First-principles data

Compound & Space group & Method & Cell volume per atom [A^3/atom] \\
\hline
ordered Ga$_{0.5}$Al$_{0.5}$N & No. 156 & PET-OMat-S (machine-learned potential) & 11.2 \\